DFT results

Q: What does r²SCAN give for RbPrNb₂O₇ (space group Imma, #74)?
A: The principal EFG component Vzz at the Rb site is 5.41 ×10²¹ V/m², the η of the EFG at Rb is 0.97, the magnitude of the Rb quadrupole coupling constant is 17.5 MHz, the highest nuclear quadrupole resonance frequency of rubidium is 10.0 MHz, the principal EFG component Vzz at the Nb site is -4.04 ×10²¹ V/m² and the η of the EFG at Nb is 0.52.